Computed values

Compound; Symmetry; Case; Method; Remark; Result
TaPt2Pd intermetallic; Pmmn; (100) surface plane, 13.6 Å thick layer; HISS; -; theoretical band gap 0.0 eV
CaLaInSn; F-43m; neutral Sn interstitial, 32-atom cell; vdW-DF3-opt1; -; density of states within about 0.4 eV of the Fermi level 0.659 states/eV per atom
Au12CuIn3; Amm2; -; vdW-DF3-opt1; -; density of states within about 0.4 eV of the Fermi level 0.313 states/eV per atom
4H-tin disulfide; -; Mo on the Sn site, 1 of 8 replaced; HSE06; -; "theoretical gap between filled and empty levels 0.804 eV; net spin moment of the cell 2 μB; largest spin moment on one atom 1.617 μB"
Bi3TeSe3; P2_1/m; -; LDA; -; density of states within about 0.4 eV of the Fermi level 0.341 states/eV per atom
Ta3Mo4; R-3m; (10-11) surface, 11.4 Å film; PBEsol; -; surface energy 3.5 J/m²
Ti6MoW3Rh2 intermetallic; I4mm; -; SG4; -; "density of states within about 0.4 eV of the Fermi level 0.965 states/eV per atom; energy of mixing from Ti3Mo2Rh and Ti3W2Rh in the P4/mmm structure 0.476 meV/atom"
Ba2MgAu6Si; R-3m; -; PBEsol; without LO-TO splitting; highest zone-center phonon frequency 366 cm⁻¹